Computed values

| Crystal | System | Method | Remark | Bader atomic charge q(C) in the electronic ground state [e] | Bader charge on C in the core-hole state, including the charge of the hole [e] | Extra electrons in the adsorbate's Bader volumes with the core hole relative to the ground state (overestimate of charge transfer) |
|---|---|---|---|---|---|---|
| amorphous SiO2 with 2.1 OSiMe3 and 2.1 OH per nm² | C atom (in C11H20O2; bonded to H and 2 C) of reacted 2,2,6,6-tetramethyl-3,5-heptanedione (enol) (turned into C12H23O2 (with CH3 from the slab, on Si)), coverage 0.69 per nm² | r²SCAN on r²SCAN+rVV10 geometries | one small patch, and a learned potential made the glass; the surface is metastable, as it has a lower form; other products may be lower | 0.14 | -1.22 | 0.17 |